We ran GGA-PBEsol on adsorbed atomic Cl on the (110) surface of RuAl (Pm-3m) (unreconstructed, with the step along [1-11], on the vicinal (5 4 -1) surface with terraces 10.9 Å wide, one Cl per 10.3 Å of step, with Cl at the step, bonded to 1 Ru of the step's foot, 1 Ru of the terrace and 1 Ru of the step's edge) and found that its height above the unrelaxed step edge is -0.05 Å, its offset from the unrelaxed step edge towards the lower terrace is 2.36 Å and its shortest Cl-Ru distance is 2.41 Å.